Computed values

When cubic gallium antimonide (GaSb) in F4̄3m, no. 216 (in shear on (111) along [11-2], other stresses relaxed) is calculated with r2SCAN meta-GGA, the strain energy (at 21% shear strain) is 89.4 meV/atom, the strain energy (at 24.5% shear strain) is 115.4 meV/atom, the strain energy (at 28% shear strain) is 142.1 meV/atom, the strain energy (at 31.5% shear strain) is 169.2 meV/atom and the strain energy (at 35% shear strain) is 195.9 meV/atom.
When tetragonal silica (SiO₂) in P4₂/mnm, no. 136 (rutile-type structure, in tension along [001], other stresses relaxed) is calculated with r2SCAN meta-GGA, the strain energy (at 15% tensile strain) is 242.8 meV/atom.
When Mo3Si in Pm-3n (Cr3Si-type structure, in shear on (001) along [010], other stresses relaxed) is calculated with r2SCAN meta-GGA, the strain energy (at 1.4% shear strain) is 1.1 meV/atom, the strain energy (at 3.5% shear strain) is 6.6 meV/atom, the strain energy (at 7% shear strain) is 26.4 meV/atom, the strain energy (at 10.5% shear strain) is 59.0 meV/atom, the strain energy (at 14% shear strain) is 103.2 meV/atom and the strain energy (at 17.5% shear strain) is 157.2 meV/atom.
When cubic cobalt (Co) in Fm3̄m, no. 225 (in tension along [111], other stresses relaxed) is calculated with DFT (PBEsol) (remark: past the first instability in PBEsol), the strain energy (at 27.5% tensile strain) is 519.8 meV/atom, the strain energy (at 30% tensile strain) is 582.3 meV/atom and the strain energy (at 32.5% tensile strain) is 643.8 meV/atom.
We ran r2SCAN meta-GGA on an ordered alloy with yttrium at a site fraction x = 1/4 on the aluminum sublattice of aluminum nitride (AlN) in P6₃mc, no. 186 (wurtzite structure, neutral Al3YN4 cell of symmetry P3m1, Y fills whole (0001) planes, in shear on (10-10) along [-12-10], other stresses relaxed) (remark: the cell distorts with no load, and only one orientation of that was followed; a plane has slipped, so the cell is no longer wurtzite) and found that its strain energy (at 1.4% shear strain) is 0.8 meV/atom, its strain energy (at 3.5% shear strain) is 5.0 meV/atom, its strain energy (at 7% shear strain) is 19.7 meV/atom, its strain energy (at 10.5% shear strain) is 42.9 meV/atom, its strain energy (at 14% shear strain) is 73.1 meV/atom and its strain energy (at 17.5% shear strain) is 108.3 meV/atom.
We ran r2SCAN meta-GGA on cubic indium antimonide (InSb) in F4̄3m, no. 216 (in shear on (111) along [1-10], other stresses relaxed) and found that its strain energy (at 21% shear strain) is 79.2 meV/atom, its strain energy (at 24.5% shear strain) is 103.9 meV/atom, its strain energy (at 28% shear strain) is 130.0 meV/atom, its strain energy (at 31.5% shear strain) is 156.6 meV/atom and its strain energy (at 35% shear strain) is 182.4 meV/atom.
We ran r2SCAN meta-GGA on rhombohedral lithium tantalate (LiTaO₃) in R3c, no. 161 (LiNbO3-type structure, in biaxial tension in (0001), equal strains in the plane, free along its normal) and found that its strain energy (at 0.8% biaxial strain) is 0.8 meV/atom, its strain energy (at 2% biaxial strain) is 5.5 meV/atom, its strain energy (at 4% biaxial strain) is 21.8 meV/atom and its strain energy (at 6% biaxial strain) is 47.3 meV/atom.
We ran r2SCAN meta-GGA on an ordered alloy with magnesium at a site fraction x = 1/16 on the germanium sublattice of germanium (Ge) in Fd3̄m, no. 227 (neutral Ge15Mg cell of symmetry F-43m, in tension along [111], other stresses relaxed) and found that its strain energy (at 15% tensile strain) is 130.7 meV/atom, its strain energy (at 17.5% tensile strain) is 170.6 meV/atom and its strain energy (at 20% tensile strain) is 210.7 meV/atom.